| Compound | Symmetry | Case | Theory | Average volume per atom [A^3/atom] |
|---|---|---|---|---|
| BInIr2 | Cmcm, no. 63 | - | r²SCAN | 13.8 |
| Ru5W2 | R-3m, no. 166 | (0001) biaxial strain, ε = -1.2% | HSE06 | 13.8 |
| TaAg | P4/nmm | - | BLYP | 19.1 |
| CoRu2Sb | Fm-3m, no. 225 | - | SevenNet-0 (machine-learned potential) | 14.7 |